Calculated properties

LAK gives ordered ZrVGe$_{0.5}$Si$_{0.5}$ (space group P4mm) a N(E) within ~0.4 eV of E$_{F}$ of 0.461 states/eV per atom. hybrid DFT (HSE06) predicts that CuCaBaLiO$_{4}$ (space group Pmmm) (m/n superlattice, m = 1, n = 1) (remark: doubtful: two programs disagree under PBEsol) has a calculated energy gap of 1.9 eV.